First-principles data

Calculations on Mg2AlIn3O8 in R-3m (on the lattice of Mg2AlGa3O8) with r2SCAN meta-GGA (remark: without LO-TO splitting) yield a highest Γ-point phonon frequency of 797 1/cm.

Calculations on MgScZnNi in F-43m with PET-OMat-S (machine-learned potential) (remark: without LO-TO splitting) yield a highest Γ-point phonon frequency of 267 1/cm.

Calculations on orthorhombic Li2CsCl3 in Immm with r2SCAN meta-GGA (remark: without LO-TO splitting) yield a highest Γ-point phonon frequency of 358 1/cm.

Calculations on hexagonal Ti3Ir2NiAl3 in P-62m (+1.5% biaxial strain parallel to (0001)) with MACE-MPA-0 (machine-learned potential) (remark: without LO-TO splitting) yield a highest Γ-point phonon frequency of 285 1/cm.